DFT results

Formula & System & Functional & Remark & Result \\
\hline
bare (100) face of TiN & C atom (bonded to H and 2 C, and to Ti of the surface; C-C 1.48 Å, C-surface Ti 2.26 Å) of intact adsorbed pyridine, coverage 0.86 per nm² & PBEsol ΔSCF on r2SCAN+rVV10 geometries & its lab check passed, but had no case like this & core-level C 1s binding energy (from the Fermi level, calibrated to one measured line) 283.92 eV \\
HCN adsorbed on the Rh(211) surface & - & r2SCAN+rVV10//rev-vdW-DF2 & the same calculation in rev-vdW-DF2 missed its lab check; the slab's lower magnetic state isn't used & adsorption energy (negative if bound) -2.55 eV; formation energy (against CH4(g), NH3(g) and H2(g)) 1.04 eV \\
tetragonal (P42/nmc) ZrO2 with Al on 6.25% of the cation sites and compensating vacancies on 1.56% of the O sites & clamped to the polar phase's (111) plane at -3% biaxial strain, in its own lowest orientation, one quasi-random Zr30Al2O63 cell & r2SCAN+rVV10 & not checked against measurements & shortest edge of the pseudocubic cell 5.052 Å; middle edge of the pseudocubic cell 5.061 Å; longest edge of the pseudocubic cell 5.225 Å \\
tetragonal (P42/nmc) ZrO2 with La on 6.25% of the cation sites, Ga on 6.25% of the cation sites and compensating vacancies on 3.12% of the O sites & stress-free, one quasi-random Zr28La2Ga2O62 cell & hybrid DFT (HSE06) & not checked against measurements; the tetragonal cell is distorted, and is tetragonal only on average & theoretical band gap (counting any defect levels) 5.56 eV \\
OH-passivated 4H-SiC(0001) (one Si–OH bond per topmost Si) & butanethiol adsorbed, 0.98 nm² cell, gas at 10 Pa & transition-state theory on r2SCAN+rVV10 & not checked against measurements; on the hexagonally stacked one of this polytype's two terraces & log10 of the equilibrium fractional coverage by the intact molecule, ignoring reactions (250 °C) -8.7 \\
electron-induced dipolar dissociation of gaseous OCH$_{3}$ into H⁻ and HCHO⁺ & parent molecule: methoxy radical & PBE0-D3(BJ)//ωB97X-D3(BJ) & not checked against measurements & thermochemical threshold energy at 0 K 11.15 eV \\
m-hafnium oxide & Cd-for-Hf substitution (Cd$_{Hf}$) & hybrid DFT (HSE06) & - & distance from the Cd atom to its nearest neighbour, O (charge +2) 2.11 Å; displacement of the Cd atom from the lattice site (charge +2) 0.24 Å; distance from the Cd atom to its nearest neighbour, O (charge +1) 2.20 Å; displacement of the Cd atom from the lattice site (charge +1) 0.30 Å; distance from the Cd atom to its nearest neighbour, O (charge 0) 2.15 Å; displacement of the Cd atom from the lattice site (charge 0) 0.20 Å \\
clean Cu(111) & ordered monolayer of the phosphonic acid C18H39O3P (R-PO(OH)2 → RPO3* + H2, R = octadecyl), 5.21 molecules per nm², 2 per cell & optB88-vdW on rev-vdW-DF2 geometries & not checked against measurements; noisy by about 0.05 eV & work function of the uncoated surface 5.10 eV \\
perovskite SrTiO$_{3}$ with 1 La and 1 Na both substituting for Sr per 8 formula units & lowest arrangement found, stress-free, space group C2, pseudocubic axes a ≤ b ≤ c & PBEsol on r2SCAN+rVV10 geometries & not checked against measurements & mean Born effective charge of La along a 4.16 e; mean Born effective charge of La along b 4.16 e; mean Born effective charge of La along c 4.11 e; mean Born effective charge of Ti along a 7.17 e; mean Born effective charge of Ti along b 7.17 e; mean Born effective charge of Ti along c 7.13 e \\
clean GaN(0001)-2×2 with Ga adatoms & reaction GeH4(g) → GeH3* + H* (dissociative adsorption; GeH3 goes to the Ga rest atom and H to the Ga adatom) at an adatom and the nearest rest atom (bare Ga and bare Ga), 1.05 nm² cell & r2SCAN+rVV10 & - & zero-point correction to the activation barrier (from the adsorbed state) -0.10 eV; zero-point correction to the transition-state energy (relative to the separated reactants) -0.07 eV; zero-point correction to the adsorption energy before reaction 0.02 eV; zero-point correction to the reaction energy (from the separated reactants to the product) 0.02 eV \\
AlMe3 adsorbed on Si(100)-(2×1), with one Br on each dimer atom & coverage 0.85 per nm², intact & ωB97M-V//r2SCAN+rVV10 & not checked against measurements; at best metastable, as a reacted form is lower in r2SCAN+rVV10 & adsorption energy (against half a free Al2Me6 molecule) 0.01 eV \\
hydrogenated amorphous silicon, with 10% H (modelled as H12Si108) & one HCl molecule, at one cell's lowest site, centred 2.52 Å from the nearest atom of the undisturbed glass, closest contact Cl to H 2.56 Å, at rest & r2SCAN+rVV10 & a learned potential made the glass; for the intact gas, which may also react with the glass & harmonic wavenumber of the guest with the glass held still (highest mode) 2690 cm-1; harmonic wavenumber of the guest with the glass held still (2nd highest mode) 230 cm-1; harmonic wavenumber of the guest with the glass held still (3rd highest mode) 180 cm-1; harmonic wavenumber of the guest with the glass held still (4th highest mode) 110 cm-1; harmonic wavenumber of the guest with the glass held still (5th highest mode) 80 cm-1; harmonic wavenumber of the guest with the glass held still (6th highest mode) 60 cm-1 \\